First-principles data

Task: estimate the r2SCAN+U+rVV10 result for Sr₂CoO₂Cl₂ (I4/mmm).
Answer: largest atomic moment 2.48 μB, magnetisation 0.00 T and lead of parallel spins over the best other order -103 meV per magnetic atom

Task: estimate the r2SCAN+rVV10 result for zirconium trifluoride (P6₃/mcm).
Answer: volume 14 Å³/atom

Task: estimate the r2SCAN+rVV10 result for vanadium(III) oxyhydroxide (P2₁3).
Answer: energy of formation -2.0 eV/atom

Q: What does r2SCAN+rVV10 give for Ta₄C₂PS₂ (P6₃/mmc)?
A: The volume is 15 Å³/atom.

Q: What does r2SCAN+rVV10 give for Y₂Bi₂Te₅Se (R3̄m)?
A: The density is 6.48 g/cm³, the energy above competing phases is 54 meV/atom and the cohesive energy is 3.91 eV/atom.

Q: What does G0W0 from HSE06 give for cadmium nickel oxide (Cd₂Ni₃O₅) (R3̄m) (start: HSE06)?
A: The band gap by G0W0 from HSE06 is 2.27 eV, the least direct gap within one spin by G0W0 from HSE06 is 2.27 eV, the splitting of the conduction edge between the spins by G0W0 from HSE06 is 0.10 eV and the splitting of the valence edge between the spins by G0W0 from HSE06 is 0.29 eV.

Task: estimate the r2SCAN+rVV10 result for cesium silver telluride (Cs₃AgTe₂) (R3̄c).
Answer: net moment 0.0 μB/atom

Q: What does r2SCAN give for CuHgPS₄ (Pna2₁)?
A: The electronic permittivity by r2SCAN is 7.64.